First-principles data

* monoclinic Sn2ZnO3(100) surface in C2/m, 8.9 Å film: DFT (r2SCAN) ionization potential 5.10 eV